First-principles data

Compound  Case  Functional  Remark  Lower limit of log10 of the uptake rate on Mo(110) over that on SiO2 (150 °C)  Lower limit of log10 of the uptake rate on Mo(110) over that on SiO2 (250 °C)  Lower limit of log10 of the uptake rate on Mo(110) over that on SiO2 (350 °C)  Upper limit of log10 of the uptake rate on Mo(110) over that on SiO2 (150 °C)  Upper limit of log10 of the uptake rate on Mo(110) over that on SiO2 (250 °C)  Upper limit of log10 of the uptake rate on Mo(110) over that on SiO2 (350 °C)
clean (110) surface of molybdenum in comparison with amorphous SiO2 bearing 4.1 OH per square nanometer  initial uptake of RuO4 with no inhibitor, precursor pressure at the surface 10 Pa  transition-state theory on optB88-vdW//r2SCAN+rVV10 (no better than guessing on published processes)  r2SCAN+rVV10 missed its lab check on sticking probabilities; first steps on ideal surfaces, not a film's selectivity; one patch of a glass that a learned potential made; the limits are for a further step that takes 1 s or no time; the slab has a lower form; this approach missed its lab check on selectivity; uptake on Mo(110) may be too high  10.1  9.0  8.2  22.2  21.1  20.3